Computed values

Compound  Functional  Remark  Result
film of AuZn(110) on Ba2ZnAs2(010)  r²SCAN+rVV10 with HSE06 band edges  this method failed a lab check: a barrier's change between two metals on one substrate  electron barrier height 0.406 eV; hole barrier height 0.710 eV
Nb(110)/YF3(111) stack  r²SCAN+rVV10 with HSE06 band edges  -  electron barrier height 3.41 eV
I4/mcm W2B(001) on Pnma SrSnO3(010)  r²SCAN+rVV10 with HSE06 band edges  this method failed a lab check: a barrier's change between two metals on one substrate  electron barrier height 0.188 eV; hole barrier height 3.39 eV
P63/mmc Nb2AlC(10-10) on I41/amd CaCrO4(100)  r²SCAN+rVV10 with HSE06 band edges  this method failed a lab check: a barrier's change between two metals on one substrate  electron barrier height 0.212 eV; hole barrier height 3.35 eV
Ru(0001) on MgGa2O4(001) (spinel structure)  r²SCAN+rVV10 with HSE06 band edges  -  electron barrier height 1.45 eV
R-3m Y2C(0001) on P42/nmc ZrO2(101)  r²SCAN+rVV10 with HSE06 band edges  this method failed a lab check: a barrier's change between two metals on one substrate  electron barrier height 0.281 eV; hole barrier height 5.41 eV
film of Nb3Te(100) on ZnGeP2(100)  r²SCAN+rVV10 with HSE06 band edges  this method failed a lab check: a barrier's change between two metals on one substrate  electron barrier height 0.888 eV; hole barrier height 0.979 eV
I4/mmm NbGa3(112) on P42/nmc ZrO2(001)  r²SCAN+rVV10 with HSE06 band edges  this method failed a lab check: a barrier's change between two metals on one substrate  electron barrier height 1.31 eV; hole barrier height 4.38 eV
Pnma Pt3Ge2(101) on F-43m BeSe(100)  r²SCAN+rVV10 with HSE06 band edges  this method failed a lab check: a barrier's change between two metals on one substrate  electron barrier height 2.35 eV; hole barrier height 0.991 eV
film of LaB6(111) on AlAs(110)  r²SCAN+rVV10 with HSE06 band edges  this method failed a lab check: a barrier's change between two metals on one substrate  electron barrier height 0.929 eV; hole barrier height 1.05 eV
4H-SiC channel with an amorphous Nb0.7Ge0.3O2.35 dielectric  r²SCAN with hybrid band edges  a learned potential made the glass; this method failed a lab check: barrier for electrons  electron barrier height 0.246 eV
film of Mo2N(101) on GaTe(20-1)  r²SCAN+rVV10 with HSE06 band edges  this method failed a lab check: a barrier's change between two metals on one substrate  electron barrier height 1.04 eV; hole barrier height 0.613 eV